DFT results

At the PET-OMat-S (machine-learned potential) level, Na2ScMnSe4 [P2/m, monoclinic] shows an enthalpy of formation of -1.14 eV per atom.
At the GAM level, SnGe3O8 [Immm, orthorhombic] shows a calculated band gap of 1.53 eV.
According to DFT (r2SCAN), HfV5 [Cmmm] has an electronic DOS in a window of about ±0.2 eV centered on the Fermi energy of 1.591 states/eV per atom, a Drude plasma energy ħω_p averaged over directions of 5.111 eV and a direction-averaged ρλ of 6.122 10⁻¹⁶ Ω m².
According to AM05, LaAlCl6 [Fm-3m, cubic] (remark: doubtful) has a conduction-band effective mass of 1.32 m0.